- InGaZnO₄ in a low-density amorphous state at 5.53 g/cm³, O atom (bonded to 2 In and 1 Ga at 1.88 to 2.16 Å), non-defective cell, melt-quench realization 3: HSE06 on r²SCAN geometries (remark: such values missed their lab check; a learned potential made the glass) NQCC C_Q for ¹⁷O 4.98 MHz
- α-quartz SiO2 (P3221), interstitial Fe, charge +2, spin 2, about C1 symmetry, nucleus: O with 2 Si at 1.65 to 1.68 Å and 1 Fe at 2.21 Å, 2.21 Å from the atom with the most spin: HSE06 oxygen-17 hyperfine interaction tensor eigenvalue closest to zero -7.24 MHz, ¹⁷O principal hyperfine coupling constant (middle by magnitude) -7.70 MHz, ¹⁷O HFC principal value Aii (greatest in magnitude) -12.6 MHz, core correction A1c to the ¹⁷O Fermi-contact hyperfine coupling 0.80 MHz
- wet-etch step in which HCl in water breaks the Si-O bond of the SiO₂ cluster model Si(OH)F₂-OSiH₃, 3 additional explicit water molecules, 1 M preassociated etchant, associative pathway: LC-ωPBE-D3(BJ)/SMD//B3LYP-D4 (remark: this method missed its lab check) Gibbs free energy barrier at 25 °C (largest rise from the reactants or any preceding minimum) 84.9 kJ/mol, log10 of the Eyring rate constant per bond (s⁻¹) at 25 °C and 1 M preassociated etchant -2.1
- gaseous ICl⁺, doublet, cation of: iodine monochloride: ωB97X-D3(BJ) internuclear separation R(I–Cl) 2.213 Å
- otherwise H-covered 4H-SiC(000-1) with bilayer steps, reaction SiHCl3(g) → SiCl3* + H* (dissociative adsorption) at two neighbouring atoms of a step's edge (bare Si and bare Si), 2.62 nm² cell: RPBE//r²SCAN+rVV10 (remark: r2SCAN+rVV10 missed its lab check on barriers; a barrierless path may exist; a spin crossing wasn't calculated; a structure isn't fully relaxed; its electronic state is in doubt) activation energy with respect to the adsorbed reactant 0.11 eV, transition-state energy relative to the separated reactants 0.26 eV, reverse activation barrier Ea(rev) 2.32 eV, overall energy barrier (largest rise from any state to a later one) 0.26 eV
- rutile GeO2, stress-free, space group P42/mnm, the ideal rutile cell's axes a ≤ b: r²SCAN+rVV10 lattice parameter a 4.404 Å, unit cell parameter b 4.404 Å, c-axis length 2.875 Å, cell volume per formula unit 27.87 Å^3
- uncovered (0001) face of ruthenium, surface Ru atom (bonded to H and 9 Ru; level with the adsorbate-free surface's top heavy atom; one of 4 alike) beside reacted SiH3 (split into SiH (on Ru) and 2 × H (on Ru)), surface concentration Γ = 0.99 nm⁻²: r²SCAN ΔSCF on r²SCAN+rVV10 geometries (remark: its lab check passed, but had no case like this; other products may be lower) Ru 3d5/2 binding energy (referenced to the Fermi level, calibrated to one measured line) 279.67 eV, Ru 3d5/2 binding energy shift relative to the substrate peak -0.33 eV, initial-state contribution to the substrate-referenced ruthenium 3d5/2 binding-energy shift -0.26 eV, screening component of the substrate-referenced ruthenium 3d5/2 binding-energy shift -0.07 eV
- Mo(110)-(2×1) with 0.5 ML of O in threefold hollow sites, C atom (bonded to H, 2 C and Mg; C-C 1.39 to 1.44 Å, C-Mg 2.40 Å) of intact adsorbed MgCp2, surface concentration Γ = 0.89 nm⁻²: PBEsol ΔSCF on r²SCAN+rVV10 geometries (remark: not checked against measurements; partly dissociated, with a bond stretched by over 18%) core-level C 1s binding-energy shift (relative to C bonded to H, 2 C and Mg in gaseous MgCp2, after adding the adsorbate-free surface's work function) -0.94 eV
- Mo(OH)Cl4 adsorbed on Mo/N-terminated β-Mo2N(001): rev-vdW-DF2 Bader charge on the adsorbate (net) -1.35 e, adsorbate-induced work function change, one adsorbate per 1.08 nm² 1.20 eV, harmonic ν_max of the adsorbate 3616 1/cm
- bare Si(100) in the p(2×2) buckled-dimer reconstruction, C atom (bonded to H and 2 C; one of 2 alike) of intact adsorbed Pt(MeCp)Me3, surface concentration Γ = 0.85 nm⁻²: HSE06 ΔSCF on r²SCAN+rVV10 geometries (remark: its lab check passed, but had no case like this; partly dissociated, with a bond stretched by over 18%; at best metastable, as a reacted form is lower; less sure, as electrons probably drifted into a level that the hole pulls down) C 1s binding energy (referenced to the vacuum level of the adsorbate-free surface, calibrated to one measured line) 289.03 eV
- Σ55 (756)[11-2] symmetric tilt grain boundary in bcc W: PBEsol (remark: not checked against measurements) work of separation 5.30 J m-2
- CH2 adsorbed on Ni(111): optB88-vdW//rev-vdW-DF2 (remark: the same calculation in rev-vdW-DF2 missed its lab check) formation energy relative to CH₄(g) and H₂(g) 0.90 eV
- the gas-phase dissociative ionization e⁻ + OsO3F2 → OsO3F + F⁺ + 2 e⁻: B2GP-PLYP-D3(BJ)//ωB97X-D3(BJ) (remark: not checked against measurements) 0 K thermochemical limit for the reaction 20.91 eV
- iridium monosilicide (Pnma), (102) slab, outer planes as cut: Ir/Ir/Si/Ir at depths of 0.0/0.5/1.1/1.4 Å, axes: 5.6 × 3.3 × 6.3 Å: RPBE//rev-vdW-DF2 (remark: not checked against measurements) surface formation energy (at mid-range chemical potentials) 2.07 J m-2
- reaction Rh(CH2CHCHCH2)(Cp)* + O* → Rh(cyclo[CCHCHCHCH])(CH2CHCHCH2)* + OH* on Rh(211): RPBE//rev-vdW-DF2 (remark: this method puts whole depositions too far uphill) reaction energy with each species adsorbed separately -1.16 eV
- near-interface O vacancy in Al₂SiO₅/GaN(0001), 0.8 Å into the amorphous Al2SiO5 from interface 1, the Ga face, (0001), of GaN against Al2SiO5, total charge +1, reaction: H in the O vacancy → the vacancy + H on a nearby anion: HISS + transition-state theory with a kT/h prefactor (remark: one path at one site in one model; not checked against measurements) log10 of the forward rate constant (s⁻¹) from the ZPE-corrected barrier at 125 °C -23.6, log10 of the forward rate constant (s⁻¹) from the ZPE-corrected barrier at 400 °C -8.5
- gas-phase ion-pair formation e⁻ + Hf(NMe2)3(OiPr) → Hf(NMe2)2(OiPr)⁺ + NMe2⁻ + e⁻: B2GP-PLYP-D3(BJ)//ωB97X-D3(BJ) (remark: not checked against measurements) 0 K thermochemical limit for the reaction 9.01 eV
- OH-terminated amorphous HfO₂ (6.7 OH nm⁻²), tetrakis(dimethylamido)hafnium adsorbed on a full inhibitor layer of hexanethiol (bound by HexSH + OH* → C6H13S* + H2O; 4.2 per nm²), at a gas pressure of 10 Pa, in a 1.19 nm² simulation cell: transition-state theory on rev-vdW-DF2//r²SCAN+rVV10 (remark: not checked against measurements; one patch of a glass that a learned potential made; with estimated vibrations) log10 θeq of the intact molecule at 250 °C, neglecting reactions -10.0
- amorphous 1:3:6 indium-gallium-zinc oxide, O atom (neighbours Ga at 1.88 Å (which has 3 O), Zn at 2.00 Å (4 O), Zn at 2.07 Å (5 O), Zn at 2.16 Å (4 O); 3.02 Å from the defect) at an O vacancy (charge +1; the missing O was bonded to 2 Ga and 1 Zn; nearest metals Ga at 1.7 Å, Ga at 1.8 Å, Zn at 2.6 Å, Zn at 3.2 Å and Ga at 3.3 Å): LAK on r²SCAN geometries (remark: a learned potential made the glass; this form is never the stable one in HSE06) Ns↑ − Ns↓ in the atom's PAW sphere 0.003 electrons, l = 1 projected spin population in the atom's PAW augmentation sphere 0.061 electrons
- reaction IrO(Cp)* → IrO* + (Cp)* on Ir(111): rev-vdW-DF2 r(Ir···C) of the scissile bond in the transition structure 2.43 Å, magnitude of the TS imaginary frequency with the slab atoms held fixed 90 1/cm, Bader charge on the adsorbate in the transition state (net) -0.17 e, E_ZPE(TS) − E_ZPE(IS) -0.03 eV
- amorphous 3:1:2 indium-gallium-zinc oxide, O atom (bonded to 4 In; to 4 In and 1 Zn without the defect; 2.82 Å from the defect) at an O vacancy holding one H (charge +1; as H on metal; the missing O was bonded to 2 In, 1 Ga and 1 Zn; nearest metals Zn at 2.0 Å, In at 2.1 Å, Ga at 2.3 Å, In at 2.5 Å and Zn at 3.2 Å): r2SCAN (remark: not checked against measurements; a learned potential made the glass; without the cell's charged background, about 0.2 eV higher per unit of positive charge; with the core hole its sign may differ) initial-state O 1s core-level shift (CLS) from the mean O binding energy in the defect-free film -0.02 eV, O 1s binding energy shift in the initial-state approximation, relative to the same atom without the defect 0.32 eV
- system of two uncharged Ne atoms in free space, lowest-lying state found, measured from the free-atom dissociation limit: scalar-relativistic PBE0 (remark: the same calculation in r2SCAN missed its lab check on noble gases' repulsion below 80 eV) interatomic potential energy U(r) at r = 0.8 Å 65.69 eV, interatomic potential energy U(r) at r = 0.9 Å 49.89 eV, interatomic potential energy U(r) at r = 1 Å 35.61 eV, interatomic potential energy U(r) at r = 1.1 Å 23.58 eV, interatomic potential energy U(r) at r = 1.2 Å 15.00 eV, interatomic potential energy U(r) at r = 1.3 Å 9.467 eV
- β-Si3N4(0001) with 6.0 OH and 6.0 NH per nm², butanal adsorbed, 1.50 nm² cell: optB88-vdW//r²SCAN+rVV10 (remark: not checked against measurements; the slab has a lower form) E_ads of the molecule (negative = bound) -0.84 eV
- bare (100) face of TiN, MoCl5 adsorbed on a full inhibitor layer of 3-hexyne (bound by hexyne → C6H9* + ½ H2; 2.8 per nm²), lateral cell area: 1.78 nm²: r²SCAN+rVV10 nearest-neighbor distance from the molecule's Mo to inhibitor C 2.68 Å, shortest adsorbate–surface Cl–Ti distance (Cl of the adsorbate, Ti of the surface) 2.46 Å, Δz of the precursor's Mo from the undisturbed layer's top heavy atom, positive above it -0.6 Å, Bader charge of the adsorbate -1.39 e
- amorphous InGaO_x (In/Ga = 1/1), O atom (bonded to 2 In and 1 Ga; 3.21 Å from the defect) at an O vacancy (charge 0; the missing O was bonded to 1 In and 2 Ga; nearest metals Ga at 1.4 Å, Ga at 1.6 Å, In at 2.6 Å, In at 3.8 Å and In at 3.9 Å): r2SCAN (remark: such values missed their lab check; a learned potential made the glass) NQCC C_Q for ¹⁷O 5.50 MHz, EFG tensor asymmetry 0.56
- MgZn2-type ScRu₂, orientation-averaged, single crystal, diffuse surface scattering (p = 0): r²SCAN + a Boltzmann size-effect model (remark: not checked against measurements; its bulk resistivity comes from a calculation that missed its lab check) film resistivity ρ at t = 5 nm, T = 295 K 76.3 μΩ-cm, film resistivity ρ at t = 10 nm, T = 295 K 70.1 μΩ-cm, film resistivity ρ at t = 20 nm, T = 295 K 67.1 μΩ-cm, film resistivity ρ at t = 50 nm, T = 295 K 65.5 μΩ-cm
- H-terminated AlN(0001)-(2×2) with N adatoms, reaction GaCH3(g) → GaCH3* (adsorption of a growth species), 1.00 nm² slab cell: HSE06-D3(BJ)//r²SCAN+rVV10 (remark: not checked against measurements; includes a rearrangement of the surface; other bonds change too) reaction energy for adsorption (negative if exothermic) -2.09 eV
- Al6 cluster on Ag(111), most stable structure located, not reacted with the substrate: r²SCAN+rVV10 (remark: this method missed its lab check) energy gain per atom on clustering of isolated adatoms (positive if clustering is favorable) 0.80 eV, energy cost of splitting off one atom as an isolated adatom 1.17 eV, ΔE per atom relative to bulk metal 0.29 eV, per-atom atomisation energy of the adsorbed cluster into gas-phase atoms, leaving the clean slab 3.44 eV, energy required to break up into separate 4- and 2-atom clusters on the surface 1.66 eV, energy required to break up into separate 3- and 3-atom clusters on the surface 1.80 eV
- H_i in a-In-Zn-O (In:Zn = 5:1), 174-atom cell, configuration 3, Fermi energy at the conduction band edge, ½H₂ reference: HSE06 (remark: a learned potential made the glass; the activation energy is too high, to judge by measurements; corrected for the glass's own relaxation) combined formation (lowest) and long-range migration energy, E_f + Eb, in the +1 charge state -0.52 eV
- SiI₃CH₃* → SiI₂CH₃* + I* on the Si-terminated Mo₃Si(110) surface: optB88-vdW//rev-vdW-DF2 (remark: not checked against measurements) reaction energy with each species adsorbed separately -0.54 eV
- Al-terminated CsCl-type NiAl(111) roughened by 0.5 monolayer of its own atoms on random lattice sites, mean over 2 configurations, 128 Å² surface unit cell: r2SCAN (remark: not checked against measurements) k∥-conserving fraction of electron reflection 0.28, proportion of electrons scattered into another band on reflection 0.14
- OH-terminated amorphous Al₂O₃ (7.2 OH nm⁻²), MoO2Cl2 adsorbed on a full inhibitor layer of HCOOH (bound by HCOOH + OH* → CHO2* + H2O; 4.5 per nm²), less one molecule per cell,, at a gas pressure of 10 Pa, in a 1.11 nm² simulation cell: transition-state theory on rev-vdW-DF2//r²SCAN+rVV10 (remark: not checked against measurements; one patch of a glass that a learned potential made; the slab has a lower form; with estimated vibrations) log10 θeq of the intact molecule at 400 °C, neglecting reactions -8.7